DFT results

MnAg₂SiS₄ [I4̄2m], 120° spin-spiral state | LDA+U | largest atomic spin magnetic moment 4.444 μ_B | energy difference ΔE with respect to the FM-initialised solution -3.660 meV per Mn atom
MnF₃ [C2/c], up-up-down-down antiferromagnetic order | WC | largest atomic spin magnetic moment 3.392 μ_B | energy difference ΔE with respect to the FM-initialised solution 70.76 meV per Mn atom; vs expt.: MnF3 (monoclinic, C2/c): ordered moment 4 μB (for Mn, neutron diffraction)
MoRb₂OCl₅ [I4mm] | HSE06 | largest atomic spin magnetic moment 0.388 μ_B
EuHCl [P4/nmm], [110] axis strained uniaxially by -1% | PBEsol | largest atomic spin magnetic moment 6.633 μ_B | ΔE vs. the undeformed cell 0.513 meV per atom | stress along the uniaxial loading direction (positive for tension) -0.846 GPa
C₄H₁₆Cl₄FeN₂ [P2₁/c], under an applied pressure of 1.5 GPa | r²SCAN+D3(BJ) | largest atomic spin magnetic moment 3.467 μ_B
V₂MgS₄ [Fd3̄m], parallel (FM) spin order | r2SCAN | largest atomic spin magnetic moment 1.924 μ_B
VTi₃S₃Se₅ [P3m1] | HSE06+D3(BJ) | largest atomic spin magnetic moment 1.253 μ_B
C15 Ni₂Pu | optB86b-vdW+SOC | largest atomic spin magnetic moment 4.341 μ_B | magnitude of the largest atomic orbital magnetic moment 2.287 μ_B